First-principles data

When interstitial H near the a-Al₂O₃/a-Si₃N₄ interface (on the a-Si₃N₄ side, 2.3 Å from interface 2, bonds: 1 N at charge +1, 1 Al and 1 Si at charge -1) is calculated with r²SCAN (remark: one site in one model; its depth differs with its charge; the same calculation in HSE06 missed its lab check), the transition level above valence band of amorphous Si3N4 (+1/-1) is 1.27 eV.

We ran r2SCAN+rVV10 on the band of the antisymmetric deformation of CH3 bonded to Hf (mixed with the bend of CH bonded to two C and Hf; 2 modes per cell) at the reacting site after the step O-H* + Hf(MeCp)2Me(OMe) → O-Hf(MeCp)Me(OMe)* + MeCpH on α-cristobalite SiO₂(101) surface with 4.9 single silanol groups per nm² (1.6 nm² surface cell) (remark: such values missed their lab check in r2SCAN+rVV10; the product may have lower forms) and found that its harmonic wavenumber of the band's lowest mode is 1414 cm-1 and its harmonic wavenumber of the band's highest mode is 1420 cm-1.